Computed values

r2SCAN+U run on Mo2PaAcO8 (I-4) finished: principal component of the electric field gradient at the actinium site = -10.3 ×10²¹ V/m², asymmetry parameter of the electric field gradient at Ac = 0.00
r²SCAN run on CaPtInSn (Amm2) finished: width of the photon-energy range with hyperbolic dispersion = 0.00 eV, mean interband ε″ (800–2500 nm) = 28
r2SCAN+rVV10 run on Li2Cs2SiS4 (P-1) finished: principal component of the electric field gradient at the silicon site = -1.86 ×10²¹ V/m², asymmetry parameter of the electric field gradient at Si = 0.49
r2SCAN+rVV10 shifted to the HSE06 gap run on CoTeBr (R3m) finished: refractive index in the long-wavelength limit = 2.92, ε_inf = 8.51, 589 nm refractive index = 3.33, optical anisotropy Δn in the long-wavelength limit = 0.510, 589 nm birefringence = 0.673, absorption threshold for vertical transitions at α = 1 μm⁻¹ = 2.56 eV
r²SCAN run on Au7Pd4 (P-1) finished: V/N = 16.5 Å3/atom
r2SCAN with spin–orbit coupling run on CoFe7 (Im-3m) finished: spin-only saturation magnetization μ₀M_s = 2.52 T
r²SCAN run on Ir3Rh3La2B4 (P2/m) finished: lightness (L*) = 76, a* (CIELAB colour) = 3, CIELAB b* = 6, CIELAB chroma C* = 7
r2SCAN+rVV10 run on AgCsO (I4/mmm) finished: Pugh's ductility index (B/G) = 2.71, P-wave velocity VP = 2.71 km s⁻¹, transverse wave speed cT = 1.35 km s⁻¹, average sound speed v_avg = 1.51 km s⁻¹, θD = 151 K, κL,min = 0.34 W/m·K
r2SCAN+rVV10 run on SnPb3Se4 (P4/mmm) finished: abs. cross section per particle volume (small sphere in water, 400–700 nm) = 5.5 μm²/μm³, abs. cross section per particle volume (small sphere in water, 700–1350 nm) = 1.4 μm²/μm³
r²SCAN run on AlZn2Ag2 (C2/c) finished: unscreened Drude plasma frequency ħω_p = 7.91 eV, minimum unscreened ħω_p over polarizations = 7.70 eV, lowest plasmon energy ħω_pl = 12.21 eV, quasi-static Q_LSPR (−ε1/ε2) at 633 nm = 0.08, total solar absorptance of an opaque surface = 28 %, visible light transmission (VLT) through a 10 nm film = 14 %
r²SCAN run on ZnPtMn (Imm2) finished: formation energy from the elements = -0.55 eV atom⁻¹
r²SCAN run on CuNiTi (Pnma) finished: formation energy from the elements = -0.31 eV atom⁻¹